Simulation summary

## Cd2STe in R3m, #160, Te_i^{0}, 28-atom cell, μ_i = μ_i(pure element)
PBE+D4 results
E_form: 1.51 eV

## Co3S4 (cobalt sulfide) in I4_1/amd, #141, S_i^{0}, 28-atom host supercell, Co-rich regime
PET-OMat-S (machine-learned potential) results
E_form: 3.39 eV

## In2PSb in R3m, #160, Sb_i^{0}, 28-atom cell, μ_i = μ_i(pure element)
DFT (LDA) results
remark: doubtful: it includes the strain energy of another functional's geometry
E_form: 2.13 eV

## Mg5ZnO6 (magnesium zinc oxide) in Cm, #8, Li_i^{0}, 36-atom cell, μ_i = μ_i(pure element)
DFT (r2SCAN) results
remark: doubtful: it includes the strain energy of another functional's geometry
E_form: 2.12 eV

## Al5InN6 (aluminum indium nitride) in P2/m, #10, v_Al^{0} (site 2 of 3), 24-atom cell, μ_i = μ_i(pure element)
PET-OMat-S (machine-learned potential) results
E_form: 6.71 eV

## Ga2AlSb3 (gallium aluminum antimonide) in P3m1, #156, v_Sb^{0} (next to 3 Al and 1 Ga), 24-atom cell, μ_i = μ_i(pure element)
DFT-PBE results
E_form: 3.00 eV

## Nb2Ta2Sr2Ba3O15 in P3m1, #156, v_O^{0} (site 2 of 5), 24-atom cell, μ_i = μ_i(pure element)
SevenNet-l3i5+D3(BJ) (machine-learned potential) results
E_form: 6.18 eV

## Ta2CN in P3m1, #156, v_N^{0}, 36-atom cell, μ_i = μ_i(pure element)
PET-OMat-S (machine-learned potential) results
E_form: 1.89 eV

## Ni2CuInSb (nickel copper indium antimonide) in P3m1, #156, C_i^{0}, 30-atom cell, μ_i = μ_i(pure element)
PET-OMAD-S (machine-learned potential) results
E_form: 2.96 eV

## InAl3PAs2Sb in Amm2, #38, Sb_P^{0}, 32-atom cell, μ_i = μ_i(pure element)
DFT-PBEsol results
E_form: 1.12 eV

## Ag3In in Cmmm, neutral Ag interstitial, under +0.5% of biaxial strain in the (110) plane, 32-atom cell, In-rich
DFT-PBE results
remark: doubtful: it includes the strain energy of another functional's geometry
E_form: 3.20 eV

## demicheleite-(I) (BiSI) in Pnma, neutral Bi vacancy, 24-atom cell, from the pure elements
LAK results
remark: doubtful: it includes the strain energy of another functional's geometry
E_form: 2.82 eV

## Al3InO6 in R3, neutral Al interstitial, 40-atom cell, from the pure elements
vdW-DF-cx results
remark: doubtful: it includes the strain energy of another functional's geometry
E_form: 4.98 eV

## Zn4TeSe2S in P-42m, #111, S_Se^{0}, 32-atom cell, μ_i = μ_i(pure element)
PET-OMAD-S (machine-learned potential) results
E_form: -0.22 eV

## Zn3SiGe2N6 in C2/m, #12, v_Zn^{0} (site 1 of 2), 36-atom cell, μ_i = μ_i(pure element)
DFT (r2SCAN) results
E_form: 2.40 eV

## Ge2Si5 in Cm, #8, Ge_Si^{0} (site 2 of 10), 42-atom host supercell, Ge-rich regime
DFT (LDA) results
remark: doubtful: it includes the strain energy of another functional's geometry
E_form: 0.01 eV

## LuSH in P4/nmm, neutral S vacancy, 24-atom cell, from the pure elements
WC results
remark: doubtful: it includes the strain energy of another functional's geometry
E_form: 4.09 eV

## Al2SeS in R3m, #160, S_Se^{0}, 28-atom cell, μ_i = μ_i(pure element)
MACE-MPA-0+D3(BJ) (machine-learned potential) results
E_form: -0.56 eV

## SnSi7 (tin silicide) in P-43m, #215, v_Si^{0} (next to 4 Si), 32-atom host supercell, Sn-rich regime
MACE-MPA-0 (machine-learned potential) results
E_form: 2.16 eV

## wurtzite SiGe in P63mc, neutral Si-on-Ge antisite, 36-atom cell, Si-rich
DFT (r2SCAN) results
E_form: 0.03 eV

## W2Mo2Se7Te in Pm, neutral Mo vacancy (next to 5 Se and 1 Te), 24-atom cell, from the pure elements
PET-OMat-S (machine-learned potential) results
remark: doubtful: it includes the strain energy of another functional's geometry
E_form: 4.24 eV

## B3 AlP, v_Al^{0}, 54-atom host supercell, P-rich regime
PET-OMat-S (machine-learned potential) results
E_form: 3.86 eV

## Pt in R-3m, #166, v_Pt^{0}, in-plane strain: +2.4% biaxial, plane: (111), cell size: 27 atoms, μ_i = μ_i(pure element)
DFT (LDA) results
remark: doubtful
E_form: 1.13 eV
experiment: Pt (fcc, Fm-3m): vacancy formation energy 1.32 eV

## CuRh2N2Cl2 in R3m, neutral Cu-on-Rh antisite (site 2 of 2), 28-atom cell, from the pure elements
PET-OMAD-S (machine-learned potential) results
E_form: 0.81 eV